Within PET-MAD-S 1.6 (machine-learned potential), Cu2CdGeSTe3 [Cm] (remark: without LO-TO splitting) is found to have a highest phonon wavenumber at q = 0 (without LO–TO splitting) of 305 cm^-1.

Zr3Hf2N5 [I4/mmm] was studied in PET-MAD-S 1.6 (machine-learned potential) (remark: without LO-TO splitting), where its highest phonon wavenumber at q = 0 (without LO–TO splitting) equals 492 cm^-1.

AlGa2PAs2 [Imm2] was studied in PBEsol (remark: without LO-TO splitting), where its highest phonon wavenumber at q = 0 (without LO–TO splitting) equals 417 cm^-1.

Ni2AuIn [P6mm] was studied in PBEsol (remark: without LO-TO splitting), where its highest phonon wavenumber at q = 0 (without LO–TO splitting) equals 277 cm^-1.

TlNbOF4 [C2] was studied in SevenNet-0 (machine-learned potential) (remark: without LO-TO splitting), where its highest phonon wavenumber at q = 0 (without LO–TO splitting) equals 701 cm^-1.

Within PBEsol, Mn2Fe2PdNi3 [P4/mmm] (remark: without LO-TO splitting) is found to have a highest phonon wavenumber at q = 0 (without LO–TO splitting) of 279 cm^-1.

Within PET-OMat-S (machine-learned potential), CuBaGe3 [I4mm] (remark: without LO-TO splitting) is found to have a highest phonon wavenumber at q = 0 (without LO–TO splitting) of 194 cm^-1.

Within PET-MAD-S 1.6 (machine-learned potential), In6Rh4La [I-42m] (remark: without LO-TO splitting) is found to have a highest phonon wavenumber at q = 0 (without LO–TO splitting) of 237 cm^-1.

Within SevenNet-l3i5 (machine-learned potential), Al4Ga4Mg5 [I4/m] (remark: without LO-TO splitting) is found to have a highest phonon wavenumber at q = 0 (without LO–TO splitting) of 225 cm^-1.

Within PBEsol, AuCuSi [F-43m] (remark: without LO-TO splitting) is found to have a highest phonon wavenumber at q = 0 (without LO–TO splitting) of 292 cm^-1.

Cu2Au3 [Immm] was studied in SevenNet-0 (machine-learned potential) (remark: doubtful: it relaxed to a cell whose proportions differ from the given one's by over 8%; without LO-TO splitting), where its highest phonon wavenumber at q = 0 (without LO–TO splitting) equals 162 cm^-1.

LaZnSi [I41md] was studied in PET-MAD-S 1.6 (machine-learned potential) (remark: without LO-TO splitting), where its highest phonon wavenumber at q = 0 (without LO–TO splitting) equals 264 cm^-1.

Sc2Zr3Zn2 [R3m] was studied in PBEsol (remark: without LO-TO splitting), where its highest phonon wavenumber at q = 0 (without LO–TO splitting) equals 229 cm^-1.

Cd2Hg2ZnS5 [I-4m2] was studied in Stillinger-Weber (force field) (remark: without LO-TO splitting), where its highest phonon wavenumber at q = 0 (without LO–TO splitting) equals 429 cm^-1.

Within PET-OMat-S (machine-learned potential), AlIn2PSb2 [I-4m2] (remark: without LO-TO splitting) is found to have a highest phonon wavenumber at q = 0 (without LO–TO splitting) of 313 cm^-1.

Within PET-MAD-S 1.6 (machine-learned potential), Zn6CaSr5 [Cmmm] (remark: without LO-TO splitting) is found to have a highest phonon wavenumber at q = 0 (without LO–TO splitting) of 152 cm^-1.

PdK4As2 [R-3m] was studied in PET-OMAD-S (machine-learned potential) (remark: without LO-TO splitting), where its highest phonon wavenumber at q = 0 (without LO–TO splitting) equals 288 cm^-1.

Within EAM (force field), PtCo2W [I-4m2] (remark: without LO-TO splitting) is found to have a highest phonon wavenumber at q = 0 (without LO–TO splitting) of 242 cm^-1.

La4BBrCl4 [C2/m] was studied in PET-MAD-S 1.6 (machine-learned potential) (remark: without LO-TO splitting), where its highest phonon wavenumber at q = 0 (without LO–TO splitting) equals 386 cm^-1.

Co4Ga3Al [P4/mmm] was studied in PBEsol (remark: without LO-TO splitting), where its highest phonon wavenumber at q = 0 (without LO–TO splitting) equals 369 cm^-1.

Co2VMg [P4/mmm] was studied in PBEsol (remark: without LO-TO splitting), where its highest phonon wavenumber at q = 0 (without LO–TO splitting) equals 309 cm^-1.

Within PBEsol, CdBeSe2 [Pna21] (remark: without LO-TO splitting) is found to have a highest phonon wavenumber at q = 0 (without LO–TO splitting) of 508 cm^-1.

Within PBEsol, Ga3ZnCo4 [R-3m] (remark: without LO-TO splitting) is found to have a highest phonon wavenumber at q = 0 (without LO–TO splitting) of 262 cm^-1.

In4Sn5 [C2/m] was studied in PET-MAD-S 1.6 (machine-learned potential) (remark: doubtful: it relaxed to a cell whose proportions differ from the given one's by over 8%; without LO-TO splitting), where its highest phonon wavenumber at q = 0 (without LO–TO splitting) equals 112 cm^-1.